Formula; Case; Theory; Ru–O distance (center to ligand) [Å]; Ruthenium–hydrogen distance [Å]; H–Ru–O angle [°]; O-Ru-O bond angle [°]
gaseous RuO2H⁻; singlet, anion of: hydridodioxoruthenium; ωB97X-D3(BJ); 1.677; 1.625; 109; 142